Calculated properties

compound, symmetry, theory, average interband ε_2 from 800 to 2500 nm, average 700–1350 nm optical absorption per particle volume for a small spherical nanoparticle in water [μm² per μm³], average 400–700 nm optical absorption per particle volume for a small spherical nanoparticle in water [μm² per μm³]
TiRuGe, Ima2, r²SCAN, 30.0, 3.1, 9.4
Y4CI5, C2/m, r²SCAN+rVV10, 3.9, 7.2, 11.4